Computed values

When PrMgRh (Pnma) is calculated with r2SCAN, the mean Bader basin volume (Pr) is 22.3 Å³, the mean Bader basin volume (Mg) is 7.7 Å³ and the mean Bader basin volume (Rh) is 36.4 Å³.
We ran r2SCAN+U on Ba2CaBi2CuF14 (C2/c) and found that its mean Bader basin volume (Ba) is 24.7 Å³, its mean Bader basin volume (Ca) is 11.4 Å³, its mean Bader basin volume (Bi) is 16.5 Å³, its mean Bader basin volume (Cu) is 9.4 Å³ and its mean Bader basin volume (F) is 14.9 Å³.
When NaBiZn2F8 (Cmmm) is calculated with r2SCAN, the mean Bader basin volume (Na) is 7.7 Å³, the mean Bader basin volume (Bi) is 17.3 Å³, the mean Bader basin volume (Zn) is 9.1 Å³ and the mean Bader basin volume (F) is 15.3 Å³.
We ran r2SCAN on Sc4CuAg3 (P4/mmm) and found that its mean Bader basin volume (Sc) is 12.0 Å³, its mean Bader basin volume (Cu) is 23.6 Å³ and its mean Bader basin volume (Ag) is 27.2 Å³.
When K2BaHgSb2 (Pmc21) is calculated with r2SCAN+rVV10, the mean Bader basin volume (K) is 24.1 Å³, the mean Bader basin volume (Ba) is 29.4 Å³, the mean Bader basin volume (Hg) is 32.2 Å³ and the mean Bader basin volume (Sb) is 50.3 Å³.
When RbLiAcCl5 (C2/c) is calculated with r2SCAN+rVV10, the mean Bader basin volume (Rb) is 29.7 Å³, the mean Bader basin volume (Li) is 3.8 Å³, the mean Bader basin volume (Ac) is 24.6 Å³ and the mean Bader basin volume (Cl) is 38.8 Å³.
We ran r2SCAN on Tb2CdGe2 (P4/mbm) and found that its mean Bader basin volume (Tb) is 18.4 Å³, its mean Bader basin volume (Cd) is 25.3 Å³ and its mean Bader basin volume (Ge) is 24.9 Å³.
We ran r2SCAN on Mn4FeCo10Si5 (R-3m) and found that its mean Bader basin volume (Mn) is 9.5 Å³, its mean Bader basin volume (Fe) is 9.7 Å³, its mean Bader basin volume (Co) is 11.2 Å³ and its mean Bader basin volume (Si) is 11.7 Å³.
We ran r2SCAN on Zr4NbNi4P4 (I4/m) and found that its mean Bader basin volume (Zr) is 13.5 Å³, its mean Bader basin volume (Nb) is 17.8 Å³, its mean Bader basin volume (Ni) is 11.8 Å³ and its mean Bader basin volume (P) is 17.3 Å³.
When KCu4Sb2 (R-3m) is calculated with r2SCAN, the mean Bader basin volume (K) is 22.9 Å³, the mean Bader basin volume (Cu) is 13.7 Å³ and the mean Bader basin volume (Sb) is 33.3 Å³.
We ran r2SCAN on AgIr4S8 (C2/m) and found that its mean Bader basin volume (Ag) is 22.9 Å³, its mean Bader basin volume (Ir) is 15.5 Å³ and its mean Bader basin volume (S) is 17.9 Å³.
We ran r2SCAN+rVV10 on Rb2Y2PaTe6 (C2/m) and found that its mean Bader basin volume (Rb) is 30.5 Å³, its mean Bader basin volume (Y) is 16.5 Å³, its mean Bader basin volume (Pa) is 23.3 Å³ and its mean Bader basin volume (Te) is 50.6 Å³.
We ran r2SCAN on ordered ScHf0.5Ti0.5As2 (P2/m) and found that its mean Bader basin volume (Sc) is 11.0 Å³, its mean Bader basin volume (Hf) is 13.9 Å³, its mean Bader basin volume (Ti) is 11.1 Å³ and its mean Bader basin volume (As) is 27.3 Å³.
We ran r2SCAN on Ni13Pd2 (P-1) and found that its mean Bader basin volume (Ni) is 10.8 Å³ and its mean Bader basin volume (Pd) is 15.0 Å³.
When ZnGeO3 (zinc metagermanate) (C2/c) is calculated with r2SCAN, the mean Bader basin volume (Zn) is 8.9 Å³, the mean Bader basin volume (Ge) is 7.8 Å³ and the mean Bader basin volume (O) is 13.1 Å³.
When LaZn2Al (Amm2) is calculated with r2SCAN, the mean Bader basin volume (La) is 23.0 Å³, the mean Bader basin volume (Zn) is 20.2 Å³ and the mean Bader basin volume (Al) is 19.2 Å³.